{"formula": "ordered TiPtGe0.25Si0.75", "sg": "R3m, no. 160", "case": "neutral antisite Pt on the Ti sublattice (site 1 of 4), 36-atom cell, from the pure elements", "xc": "BEEF-vdW", "remark": "doubtful: it includes the strain energy of another functional's geometry", "formation enthalpy [eV]": 3.71}
{"formula": "K2Cd2STeSe", "sg": "Cm, no. 8", "xc": "OFR2", "mean atomic volume [A^3/atom]": 30.5}